Calculated properties

TeSe [Fm-3m] | DFT-HSE06 | calculated band gap 0.00 eV [measured: Se0.5Te0.5 (alloy, P3121): optical gap 0.75 eV (approximate, nominal composition, optical absorption)]